- monoclinic Cu2CdSiSe2S2 (C2), temperature: 300, mass of: Cd, mass: 65.4: Boltzmann equation in r2SCAN, with Cd's mass set to 65.4 share of κ_lat due to interband phonon tunnelling at room temperature (r2SCAN, Boltzmann equation, mass substitution on one element) 3.15 %, Γ_4ph/Γ_total of heat-carrying phonons at room temperature (r2SCAN, BTE, mass of one element changed) 14.4 %, mean free path Λ_50 at which the normalized cumulative κ_lat reaches 0.5 (r²SCAN BTE, one element's mass modified, T = 300 K) 112.8 nm, BTE-calculated LTC along the a axis at room temperature using r2SCAN with one element assigned a different mass 3.27 W/m-K, κ_L along b at room temperature (r2SCAN, phonon BTE, modified mass for one element) 3.50 W/m-K, lattice thermal conductivity along the c axis at room temperature (BTE, r2SCAN, one element's mass modified) 3.65 W/m-K
- antiperovskite Li3OBr (Pm-3m), temperature: 300, mass of: Br, mass: 35.5: Boltzmann equation in r2SCAN, with Br's mass set to 35.5 share of κ_lat due to interband phonon tunnelling at room temperature (r2SCAN, Boltzmann equation, mass substitution on one element) 6.44 %, Γ_4ph/Γ_total of heat-carrying phonons at room temperature (r2SCAN, BTE, mass of one element changed) 18.2 %, mean free path Λ_50 at which the normalized cumulative κ_lat reaches 0.5 (r²SCAN BTE, one element's mass modified, T = 300 K) 13.4 nm, BTE-calculated LTC along the a axis at room temperature using r2SCAN with one element assigned a different mass 6.68 W/m-K, κ_L along b at room temperature (r2SCAN, phonon BTE, modified mass for one element) 6.68 W/m-K, lattice thermal conductivity along the c axis at room temperature (BTE, r2SCAN, one element's mass modified) 6.68 W/m-K
- BeGeAs2 (I-42d), temperature: 300, mass of: Be, mass: 65.4: Boltzmann equation in r2SCAN, with Be's mass set to 65.4 share of κ_lat due to interband phonon tunnelling at room temperature (r2SCAN, Boltzmann equation, mass substitution on one element) 1.02 %, Γ_4ph/Γ_total of heat-carrying phonons at room temperature (r2SCAN, BTE, mass of one element changed) 6.6 %, mean free path Λ_50 at which the normalized cumulative κ_lat reaches 0.5 (r²SCAN BTE, one element's mass modified, T = 300 K) 120.1 nm, BTE-calculated LTC along the a axis at room temperature using r2SCAN with one element assigned a different mass 37.43 W/m-K, κ_L along b at room temperature (r2SCAN, phonon BTE, modified mass for one element) 37.43 W/m-K, lattice thermal conductivity along the c axis at room temperature (BTE, r2SCAN, one element's mass modified) 37.05 W/m-K
- chalcopyrite BeSnP2, temperature: 300, mass of: P, mass: 118.7: Boltzmann equation in r2SCAN+rVV10, with P's mass set to 118.7 share of κ_lat due to interband phonon tunnelling at room temperature (r2SCAN, Boltzmann equation, mass substitution on one element) 0.00 %, Γ_4ph/Γ_total of heat-carrying phonons at room temperature (r2SCAN, BTE, mass of one element changed) 6.0 %, mean free path Λ_50 at which the normalized cumulative κ_lat reaches 0.5 (r²SCAN BTE, one element's mass modified, T = 300 K) 375.9 nm, BTE-calculated LTC along the a axis at room temperature using r2SCAN with one element assigned a different mass 30.47 W/m-K, κ_L along b at room temperature (r2SCAN, phonon BTE, modified mass for one element) 30.47 W/m-K, lattice thermal conductivity along the c axis at room temperature (BTE, r2SCAN, one element's mass modified) 28.85 W/m-K
- tetragonal Ga2GeO5 (I4_1/amd), temperature: 300, mass of: O, mass: 4.0: Boltzmann equation in r2SCAN, with O's mass set to 4 share of κ_lat due to interband phonon tunnelling at room temperature (r2SCAN, Boltzmann equation, mass substitution on one element) 10.42 %, Γ_4ph/Γ_total of heat-carrying phonons at room temperature (r2SCAN, BTE, mass of one element changed) 14.1 %, mean free path Λ_50 at which the normalized cumulative κ_lat reaches 0.5 (r²SCAN BTE, one element's mass modified, T = 300 K) 9.1 nm, BTE-calculated LTC along the a axis at room temperature using r2SCAN with one element assigned a different mass 8.05 W/m-K, κ_L along b at room temperature (r2SCAN, phonon BTE, modified mass for one element) 8.05 W/m-K, lattice thermal conductivity along the c axis at room temperature (BTE, r2SCAN, one element's mass modified) 2.53 W/m-K
- orthorhombic NbBr2Cl2 (Immm), temperature: 300, mass of: Br, mass: 35.5: Boltzmann equation in r2SCAN+rVV10, with Br's mass set to 35.5 share of κ_lat due to interband phonon tunnelling at room temperature (r2SCAN, Boltzmann equation, mass substitution on one element) 7.00 %, Γ_4ph/Γ_total of heat-carrying phonons at room temperature (r2SCAN, BTE, mass of one element changed) 25.8 %, mean free path Λ_50 at which the normalized cumulative κ_lat reaches 0.5 (r²SCAN BTE, one element's mass modified, T = 300 K) 10.5 nm, BTE-calculated LTC along the a axis at room temperature using r2SCAN with one element assigned a different mass 5.01 W/m-K, κ_L along b at room temperature (r2SCAN, phonon BTE, modified mass for one element) 0.80 W/m-K, lattice thermal conductivity along the c axis at room temperature (BTE, r2SCAN, one element's mass modified) 0.60 W/m-K
- wurtzite-derived ZnSiN2, temperature: 300, grain: 20, mass of: Zn, mass: 12.0: Boltzmann equation in r2SCAN+rVV10, with Zn's mass set to 12 share of κ_lat due to interband phonon tunnelling at room temperature (r2SCAN, Boltzmann equation, mass substitution on one element) 0.22 %, Γ_4ph/Γ_total of heat-carrying phonons at room temperature (r2SCAN, BTE, mass of one element changed) 2.6 %, mean free path Λ_50 at which the normalized cumulative κ_lat reaches 0.5 (r²SCAN BTE, one element's mass modified, T = 300 K) 287.9 nm, BTE-calculated LTC along the a axis at room temperature using r2SCAN with one element assigned a different mass 124.85 W/m-K, κ_L along b at room temperature (r2SCAN, phonon BTE, modified mass for one element) 126.54 W/m-K, lattice thermal conductivity along the c axis at room temperature (BTE, r2SCAN, one element's mass modified) 142.59 W/m-K
- orthorhombic KDyCdTe3 (Cmcm), temperature: 300, mass of: K, mass: 132.9: Boltzmann equation in r2SCAN+rVV10, with K's mass set to 132.9 share of κ_lat due to interband phonon tunnelling at room temperature (r2SCAN, Boltzmann equation, mass substitution on one element) 10.83 %, Γ_4ph/Γ_total of heat-carrying phonons at room temperature (r2SCAN, BTE, mass of one element changed) 19.1 %, mean free path Λ_50 at which the normalized cumulative κ_lat reaches 0.5 (r²SCAN BTE, one element's mass modified, T = 300 K) 8.2 nm, BTE-calculated LTC along the a axis at room temperature using r2SCAN with one element assigned a different mass 1.20 W/m-K, κ_L along b at room temperature (r2SCAN, phonon BTE, modified mass for one element) 0.37 W/m-K, lattice thermal conductivity along the c axis at room temperature (BTE, r2SCAN, one element's mass modified) 0.61 W/m-K
- MgZn3Te4 (I-42m), temperature: 300, mass of: Mg, mass: 65.4: Boltzmann equation in r2SCAN, with Mg's mass set to 65.4 share of κ_lat due to interband phonon tunnelling at room temperature (r2SCAN, Boltzmann equation, mass substitution on one element) 1.19 %, Γ_4ph/Γ_total of heat-carrying phonons at room temperature (r2SCAN, BTE, mass of one element changed) 17.8 %, mean free path Λ_50 at which the normalized cumulative κ_lat reaches 0.5 (r²SCAN BTE, one element's mass modified, T = 300 K) 299.7 nm, BTE-calculated LTC along the a axis at room temperature using r2SCAN with one element assigned a different mass 11.91 W/m-K, κ_L along b at room temperature (r2SCAN, phonon BTE, modified mass for one element) 11.91 W/m-K, lattice thermal conductivity along the c axis at room temperature (BTE, r2SCAN, one element's mass modified) 11.41 W/m-K
- orthorhombic Bi2TiO5 (Cmc2_1), temperature: 300, mass of: Bi, mass: 47.9: Boltzmann equation in r2SCAN, with Bi's mass set to 47.9 share of κ_lat due to interband phonon tunnelling at room temperature (r2SCAN, Boltzmann equation, mass substitution on one element) 39.12 %, Γ_4ph/Γ_total of heat-carrying phonons at room temperature (r2SCAN, BTE, mass of one element changed) 22.7 %, mean free path Λ_50 at which the normalized cumulative κ_lat reaches 0.5 (r²SCAN BTE, one element's mass modified, T = 300 K) 4.5 nm, BTE-calculated LTC along the a axis at room temperature using r2SCAN with one element assigned a different mass 1.58 W/m-K, κ_L along b at room temperature (r2SCAN, phonon BTE, modified mass for one element) 1.73 W/m-K, lattice thermal conductivity along the c axis at room temperature (BTE, r2SCAN, one element's mass modified) 1.92 W/m-K
- dolomite CaMg(CO3)2 (R-3), temperature: 300, mass of: Ca, mass: 87.6: Boltzmann equation in r2SCAN, with Ca's mass set to 87.6 share of κ_lat due to interband phonon tunnelling at room temperature (r2SCAN, Boltzmann equation, mass substitution on one element) 5.37 %, Γ_4ph/Γ_total of heat-carrying phonons at room temperature (r2SCAN, BTE, mass of one element changed) 11.1 %, mean free path Λ_50 at which the normalized cumulative κ_lat reaches 0.5 (r²SCAN BTE, one element's mass modified, T = 300 K) 22.4 nm, BTE-calculated LTC along the a axis at room temperature using r2SCAN with one element assigned a different mass 6.07 W/m-K, κ_L along b at room temperature (r2SCAN, phonon BTE, modified mass for one element) 6.07 W/m-K, lattice thermal conductivity along the c axis at room temperature (BTE, r2SCAN, one element's mass modified) 5.01 W/m-K
- rhombohedral Y3InS6 (R3), temperature: 300, mass of: Y, mass: 45.0: Boltzmann equation in r2SCAN, with Y's mass set to 45 share of κ_lat due to interband phonon tunnelling at room temperature (r2SCAN, Boltzmann equation, mass substitution on one element) 11.03 %, Γ_4ph/Γ_total of heat-carrying phonons at room temperature (r2SCAN, BTE, mass of one element changed) 6.0 %, mean free path Λ_50 at which the normalized cumulative κ_lat reaches 0.5 (r²SCAN BTE, one element's mass modified, T = 300 K) 40.9 nm, BTE-calculated LTC along the a axis at room temperature using r2SCAN with one element assigned a different mass 2.55 W/m-K, κ_L along b at room temperature (r2SCAN, phonon BTE, modified mass for one element) 2.55 W/m-K, lattice thermal conductivity along the c axis at room temperature (BTE, r2SCAN, one element's mass modified) 2.84 W/m-K